Simulation summary

DFT-r2SCAN run on Ba2ScO3F (P4/nmm), -2.4% uniaxial strain along [001], other dimensions held finished: strain energy E_s = 4.406 meV per atom, σ (uniaxial, tension positive) = -3.677 GPa